{"compound": "SnCaTe2", "space_group": "No. 123", "method": "r2SCAN", "E_f [eV/atom]": -1.09}
{"compound": "FePb2O2F2", "space_group": "No. 139", "method": "PBEsol", "E_f [eV/atom]": -1.50}
{"compound": "Al2CaP2", "space_group": "No. 166", "method": "PBEsol", "E_f [eV/atom]": -0.75}
{"compound": "ordered Mg0.6Cd0.2Hg0.2Se0.2Te0.8", "space_group": "No. 8", "method": "r2SCAN+D3(BJ)", "remark": "doubtful: it includes the strain energy of another functional's geometry", "E_f [eV/atom]": -0.79}
{"compound": "SnCa3F2", "space_group": "No. 63", "method": "PBEsol", "E_f [eV/atom]": -2.31}
{"compound": "BaPt2Zn3", "space_group": "P6/mmm", "method": "PET-MAD-S 1.6 (machine-learned potential)", "E_f [eV/atom]": -0.63}
{"compound": "YInSi2O7", "space_group": "C2", "method": "SevenNet-0+D3(BJ) (machine-learned potential)", "E_f [eV/atom]": -2.84}
{"compound": "SnBaF4", "space_group": "No. 38", "method": "PET-MAD-S 1.6 (machine-learned potential)", "E_f [eV/atom]": -3.30}
{"compound": "Mg5Cd2Te7", "space_group": "No. 160", "method": "r2SCAN", "E_f [eV/atom]": -0.92}
{"compound": "Zr2MoPd", "space_group": "P4/mmm", "method": "r2SCAN+SOC", "E_f [eV/atom]": -0.42}
{"compound": "Ba3SrHf2Se8", "space_group": "C2", "method": "PBEsol", "E_f [eV/atom]": -1.66}
{"compound": "Ba3TiSn2O9", "space_group": "P-3m1", "method": "r2SCAN", "E_f [eV/atom]": -2.78}
{"compound": "B6NP5", "space_group": "No. 156", "method": "rev-vdW-DF2", "remark": "doubtful: it includes the strain energy of another functional's geometry", "E_f [eV/atom]": -0.35}
{"compound": "V2Ti2N3", "space_group": "No. 12", "method": "rSCAN", "remark": "doubtful: it includes the strain energy of another functional's geometry", "E_f [eV/atom]": -1.56}
{"compound": "rhombohedral perovskite NiLaO3", "method": "MS1", "remark": "doubtful: it includes the strain energy of another functional's geometry", "E_f [eV/atom]": -2.37}
{"compound": "PdRb2F5", "space_group": "No. 123", "method": "r2SCAN+SOC", "E_f [eV/atom]": -2.35}
{"compound": "Ti2HfSb", "space_group": "P4/mmm", "method": "r2SCAN", "E_f [eV/atom]": -0.36}
{"compound": "ordered In0.25Ga0.75N", "space_group": "No. 160", "method": "r2SCAN", "E_f [eV/atom]": -0.44}
{"compound": "Ga2Ir", "space_group": "No. 71", "method": "RPA@r2SCAN", "E_f [eV/atom]": -0.37}
{"compound": "SnV4B2Se", "space_group": "No. 187", "method": "PET-MAD-S 1.6 (machine-learned potential)", "E_f [eV/atom]": -0.45}
{"compound": "ordered Zr0.5Ti0.5Si", "space_group": "No. 31", "method": "PBEsol", "E_f [eV/atom]": -0.92}
{"compound": "GaZn2La3", "space_group": "No. 123", "method": "HSE06", "E_f [eV/atom]": -0.43}
{"compound": "MoTiZr4N6", "space_group": "No. 156", "method": "SevenNet-0 (machine-learned potential)", "E_f [eV/atom]": -1.43}
{"compound": "Sr2CdSb2", "space_group": "Cmc21", "method": "r2SCAN", "E_f [eV/atom]": -1.04}